a-Si0.7Al0.3O1.85/ML MoS2 heterojunction by r2SCAN with hybrid band edges (remark: a learned potential made the glass; this method failed its lab check) => conduction band discontinuity (barrier for electrons) 3.076 eV, valence band discontinuity (barrier for holes) 3.774 eV
Im-3m Mo(100) on Fm-3m BaTe(100) by r2SCAN+rVV10 with HSE06 band edges (remark: this method failed a lab check: a barrier's change between two metals on one substrate) => E_c − E_F at the interface 0.33 eV, E_F − E_v at the interface 1.71 eV
Cr3Ga/ZnO(10-10) contact by r2SCAN with HSE06 band edges (remark: this method failed its lab check) => E_c − E_F at the interface 0.01 eV, E_F − E_v at the interface 2.49 eV
Al(110)/ML arsenene junction by r2SCAN+rVV10 with HSE06 band edges (remark: this method failed a lab check: a barrier's change between two contacts, against spectra) => E_c − E_F at the interface 0.623 eV, E_F − E_v at the interface 1.482 eV
ScAu on GaN(10-10) by r2SCAN with HSE06 band edges (remark: this method failed its lab check) => E_c − E_F at the interface 0.24 eV, E_F − E_v at the interface 2.91 eV
Ba2PbO4(001) covered by PtCoO2(11-20) by r2SCAN+rVV10 with HSE06 band edges (remark: this method failed a lab check: a barrier's change between two metals on one substrate) => E_c − E_F at the interface 0.15 eV, E_F − E_v at the interface 2.26 eV
BaSi/Si(110) contact by r2SCAN with HSE06 band edges (remark: this method failed its lab check) => E_c − E_F at the interface 0.47 eV, E_F − E_v at the interface 0.65 eV
Ru2Si on Si(110), with segregated Y by r2SCAN with HSE06 band edges (remark: this method failed its lab check) => E_c − E_F at the interface 0.33 eV, E_F − E_v at the interface 0.79 eV
V3Si on Si(110) by r2SCAN with HSE06 band edges => E_c − E_F at the interface 0.41 eV, E_F − E_v at the interface 0.71 eV
Nb3Os/Ge(110) contact by r2SCAN with HSE06 band edges (remark: this method failed its lab check) => E_c − E_F at the interface 0.60 eV, E_F − E_v at the interface 0.06 eV
LaPt5 on 3C-SiC(110) by r2SCAN with HSE06 band edges (remark: this method failed its lab check) => E_c − E_F at the interface 0.52 eV, E_F − E_v at the interface 1.70 eV
Pt(111)/ML ZrSe3 junction by r2SCAN+rVV10 with HSE06 band edges (remark: the sheet didn't stay whole; this method failed a lab check: a barrier's change between two contacts, against spectra) => E_c − E_F at the interface 0.337 eV, E_F − E_v at the interface 0.887 eV